Computed values

With DFT (r2SCAN), we obtain for Ag5F7 (space group P-1, #2) an elastic constant (C45) of -3.9 GPa, an elastic constant (C46) of 1.6 GPa and an elastic constant (C56) of -3.1 GPa. Calculations on Y4ScTe5 (space group I4/mmm, #139) with r²SCAN+rVV10 yield a nearest neighbours (Sc–Te) of 2.85 Å and a nearest neighbours (Y–Te) of 3.02 Å. With DFT (r2SCAN), we obtain for Pd8B2Sb (space group C2/m, #12) an electrons per atom (filled shells, Sb 5p) of 3.1 and a band centre from the Fermi level (filled shells, Sb 5p) of -4.69 eV. Calculations on MnPu2N2Te2 (space group C2/m) with DFT (r2SCAN) yield a quadrupole coupling size (N) of 1.02 MHz, a highest NQR line (N) of 0.838 MHz, a field gradient Vzz (Te) of -10.9 ×10²¹ V/m² and a field gradient's asymmetry (Te) of 0.60.